Calculated properties

Task: estimate the SevenNet-l3i5 (machine-learned potential) result for ordered CdTe₀.₅S₀.₅ [P4/mmm].
Answer: C44 24.79 GPa, isotropic Poisson ratio (VRH) 0.319, polycrystalline longitudinal sound velocity 3.864 km/s, polycrystalline transverse sound velocity 1.991 km/s and Debye temperature from elastic constants 227.0 K

Q: What does PBEsol give for α-AgGaO₂?
A: The VRH shear modulus G is 48.93 GPa, the VRH-averaged elastic modulus E is 132.9 GPa, the C11 is 244.1 GPa, the C12 is 89.82 GPa and the C13 is 84.01 GPa.

Q: What does TPSS give for Cr₃MoO₁₂ [P4mm]?
A: The calculated bandgap energy is 0.00 eV.

Q: What does PET-OMAD-S+D3(BJ) (machine-learned potential) give for Ge₂SiN₄ [Cc] (ε_biax = +2.4% in the (001) plane)?
A: The mean atomic volume is 10.9 A^3/atom.

Task: estimate the PBE result for Ge3Si3N8 [R3].
Answer: conduction-band effective mass 0.36 m_0

Q: What does PET-OMat-S (machine-learned potential) give for CaZrNi₄Ge₄ [C2/m]?
A: The bulk modulus B0 is 121 GPa.

Q: What does rev-vdW-DF2 give for α-SeBr (ε_biax = +0.8% in the (010) plane)?
A: The E(ε) − E(0) is 0.240 meV atom⁻¹ and the direction-averaged in-plane stress σip (positive for tension) is 0.295 GPa.

Task: estimate the PET-OMAD-S (machine-learned potential) result for ordered AlSb₀.₇₅As₀.₂₅ [Amm2].
Answer: mean atomic volume 27.5 A^3/atom